We ran DFT-r2SCAN on Y2ZrIr3 (space group P4/mmm, tetragonal) ((001) biaxial strain, ε = -2%) and found that its average in-plane stress (σxx + σyy)/2 (tensile > 0) is -5.582 GPa.
When MnFe14Al (space group Cmmm) (+1.5% uniaxial strain along [001]) is calculated with optPBE-vdW, the magnetic moment is 1.86 μB/atom.
We ran DFT (LDA) on In4NP2Sb (space group P3m1, trigonal) (ordered P3m1 structure with 20% unlike-atom pairs) (remark: doubtful: it includes the strain energy of another functional's geometry) and found that its total energy with respect to the P3m1 configuration with 40% unlike-atom pairs is -0.439 meV per atom.
When K2AlGaS4 (space group C2, monoclinic) is calculated with TASK (remark: doubtful), the directionally averaged hole effective mass (harmonic mean) is 2.572 m₀.
We ran DFT-PBEsol on Pb2ZnS2Se (space group Cmc21) and found that its V/N is 27.8 Å³/atom.
When ZrTiV3Co (space group R3m, rhombohedral) is calculated with PET-OMat-S (machine-learned potential), the G_VRH is 39.04 GPa, the aggregate Young's modulus Y (VRH) is 107.5 GPa, the elastic stiffness constant C11 is 190.5 GPa, the elastic stiffness constant C12 is 117.0 GPa, the elastic stiffness constant C13 is 122.2 GPa and the elastic stiffness constant C33 is 214.4 GPa.
We ran DFT-PBEsol on Ag7Cu (space group P4/mmm, tetragonal) ((110) biaxial strain, ε = -2%) and found that its electronic DOS in a window of about ±0.2 eV centered on the Fermi energy is 0.272 states/eV per atom, its elastic strain energy is 6.668 meV per atom and its average in-plane stress (σxx + σyy)/2 (tensile > 0) is -3.381 GPa.
We ran r2SCAN+rVV10 on Pb2SeBr2 (space group R-3m, rhombohedral) (-2.4% uniaxial strain parallel to [1-100]) and found that its V/N is 32.4 Å³/atom.
When TaRhCoZn (space group F-43m) is calculated with TM, the magnetic moment is 0.25 μB/atom.
We ran DFT-r2SCAN on CaIn (space group Pm-3m, cubic) (in the unit cell of CaLi) and found that its bulk elastic modulus is 21 GPa.
When TiPt2S2Se4 (space group P3m1) (at 1 GPa) is calculated with rev-vdW-DF2, the electronic DOS in a window of about ±0.2 eV centered on the Fermi energy is 0.261 states/eV per atom.
We ran DFT-r2SCAN on K2Pd2CoS4 (space group Fmmm, orthorhombic) (magnetic ordering: ferromagnetic) and found that its largest atomic spin magnetic moment is 1.066 μ_B.
We ran PBEsol+DMFT on FeNi5 (space group Cmmm, orthorhombic) (in the unit cell of FePd5) and found that its max. long-lived d moment (PM state) is 2.870 μ_B and its largest instantaneous d-electron local moment is 2.990 μ_B.
We ran PET-OMAD-S+D3(BJ) (machine-learned potential) on In3PAs2 (space group Imm2, orthorhombic) ((001) biaxial strain, ε = -0.8%) and found that its V/N is 26.3 Å³/atom.
When Sr2ZrTiO6 (space group P4/mmm, tetragonal) (in the unit cell of Ca2ZrTiO6) is calculated with G0W0+BSE, the n at 589 nm including e–h interaction is 2.244.
We ran DFT-r2SCAN on rocksaline MgWN2 ((0001)-plane biaxial strain: +2%, cell clamped out of plane) (remark: doubtful: two programs disagree under PBEsol) and found that its average electron effective mass is 0.46 m₀.